BiOS2Sb (space group P4/nmm, no. 129), -1.5% biaxial strain parallel to (001) by rVV10 → E_strained − E_unstrained 5.576 meV/atom, average in-plane stress (tensile positive) -2.785 GPa